DFT results

Crystal  Space group  Case  Theory  Remark  Result
L12 TiPt3  Pm-3m, No. 221  r2SCAN-relaxed structure  r2SCAN + SOC  -  ballistic conductance per unit area across the (001) plane 0.179 ×10¹⁵ S/m²; ballistic conductance per unit area across the (110) plane 0.185 ×10¹⁵ S/m²; ballistic conductance per unit area across the (111) plane 0.183 ×10¹⁵ S/m²
ClF3 on clean Si(100)-p(2×2) with buckled dimers  -  coverage 0.85 per nm², reacted: split into Cl (on Si) and 3 × F (on Si), 3 Cl-F bonds opened  RPBE-D3//r2SCAN+rVV10  the same calculation in r2SCAN+rVV10 missed its lab check  adsorption energy with surface reaction, referenced to the gas-phase molecule (exothermic negative) -13.72 eV
initially clean bixbyite In2O3(111) after adsorption of 1.7 HF/nm²  -  1.78 nm² supercell  r2SCAN+rVV10  -  average Bader charge, before surface modification, on surface In atoms that receive 1 added F 1.89 e; post-modification mean Bader charge of surface In bound to 1 added F 1.99 e; average initial length of the In–O back bonds left unbroken by the modification, for surface In atoms that bond to 1 added F 2.152 Å; mean bond distance from surface In carrying 1 added F to its back-bonded O neighbors, intact bonds, after modification 2.198 Å
AlN(10-10) surface terminated by one NH2 per top-layer Al and one H per top-layer N  -  reaction N-H* + N-AlMeCl* → (N)2AlCl* + CH4 (later ligand exchange; following N-H* + AlMe2Cl → N-AlMeCl* + CH4; the grafted Al is bonded to one N and one NH2 of the surface), 0.93 nm² supercell  rev-vdW-DF2//r2SCAN+rVV10  not checked against measurements; may be largely strain  reaction energy including product desorption 0.53 eV; reaction energy to the adsorbed products, before desorption 0.38 eV; desorption energy of the gaseous product 0.14 eV
clean (0001) facet of Ru  -  reaction [C4H11O3P]* + Ru(PhEt)(Et-chd) → [C4H11O3P]Ru(PhEt)* + Et-chd (Ru(PhEt)(Et-chd) = (1-ethyl-1,4-cyclohexadiene)(ethylbenzene)ruthenium) at a full inhibitor layer of butylphosphonic acid (bound by BuPO3H2 → PC4H10O3* + ½ H2; 5.7 per nm²), surface cell area 1.57 nm²  optB88-vdW//r2SCAN+rVV10  not checked against measurements; crowded by its periodic images; from a constrained structure, not a true saddle; its electronic state is in doubt; the reference layer relaxed to a lower form  barrier height measured from the adsorbed state 7.02 eV
reaction 3 MoI4(g) + 7 SiHCl3(g) + H2(g) → Mo3Si(s) + 6 SiCl2I2(g) + 9 HCl(g)  -  -  rev-vdW-DF2  this method missed its lab check, putting depositions too far uphill  reaction energy (electronic) 1.12 eV; Gibbs free energy of reaction at 200 °C and 1 bar partial pressure of each gas -1.17 eV; Gibbs free energy of reaction at 300 °C and 1 bar partial pressure of each gas -1.63 eV; Gibbs free energy of reaction at 400 °C and 1 bar partial pressure of each gas -2.07 eV
a-InZnO (In:Zn = 2:1)  -  O atom (bonded to 2 In and 2 Zn; 3.07 Å from the defect) at an O vacancy (charge 0; the missing O was bonded to 2 In and 2 Zn; nearest metals In at 1.7 Å, Zn at 2.2 Å, In at 2.4 Å, Zn at 2.6 Å and Zn at 3.3 Å)  r2SCAN meta-GGA  such values missed their lab check; a learned potential made the glass; the sign means little, as η is near 1  ¹⁷O QCC (C_Q) 0.87 MHz; EFG asymmetry parameter η 0.99
interstitial H near the interfaces of HfO2 over SiO2 on Si(001)  -  0.2 Å on the Si side of interface 1, the top Si(001) face under SiO2, coordinated by 2 Si at charge +1 and by 1 Si at charge -1  HISS  one site in one model; the same calculation in HSE06 missed its lab check  effective correlation energy U for defect charge q = 0 0.45 eV